Sc4BiAs2 in Cmcm was studied in DFT (r2SCAN), where its average partial charge on scandium by Bader partitioning equals 1.42 e, its average partial charge on bismuth by Bader partitioning equals -1.75 e and its average partial charge on arsenic by Bader partitioning equals -1.96 e.

Within r²SCAN+rVV10, rhombohedral K2BeSnCl6 in R3 is found to have a volume of 31 Å³ per atom.

Within DFT (r2SCAN), Ca2Ir2Ge2C in C2/m is found to have an avg. Im ε_inter for λ from 800 to 2500 nm of 22.

cubic ErPd3S4 in Pm-3n was studied in DFT (r2SCAN) (remark: metallic, and in good metals electrons carry most of the heat), where its electronic thermal conductivity κ_e at 300 K estimated using the Wiedemann-Franz law equals 7.5 W m-1 K-1, its bulk modulus divided by modulus of rigidity equals 4.37, its v_l equals 4.72 km/s, its shear-wave speed c_s equals 1.97 km/s, its Debye velocity equals 2.23 km/s, its θ_D equals 252 K and its glass limit of κ_lat equals 0.69 W m-1 K-1.

Within DFT (r2SCAN), orthorhombic Gd2Pt in Pnma is found to have a ρλ product along the least favorable axis of 29.3 ×10⁻¹⁶ Ω m² and a spin polarization P of the electric current of 15 %.

GeH4 in P212121 was studied in r²SCAN+rVV10 shifted to the HSE06 gap, where its long-wavelength limit of the optical refractive index n_∞ equals 1.62, its optical permittivity ε_opt equals 2.61, its RI at 589 nm equals 1.64, its Δn(λ → ∞) equals 0.010, its Δn at 589 nm equals 0.011 and its reciprocal dispersive power equals 39.

Within r²SCAN+rVV10, rhombohedral Na3Sc3USe8 in R-3m is found to have an effective mass of conduction electrons within the a–b plane of 4.8 mₑ.

Within r²SCAN shifted to the HSE06 gap, cubic Na6O(SeO4)2 in Fm-3m is found to have a long-wavelength limit of the optical refractive index n_∞ of 1.60, an optical permittivity ε_opt of 2.55, a RI at 589 nm of 1.62, a reciprocal dispersive power of 31, an energy at which direct absorption first reaches 1 per micrometre of 3.36 eV and a computed blueshift of the absorption onset from the bandgap of 0.05 eV.